Computed values

With r2SCAN+rVV10, we obtain for a (1 0 0)-oriented SnSiO4 surface in P-42_1m (4.5 Å thin film) a conduction band minimum below the vacuum level of 5.14 eV.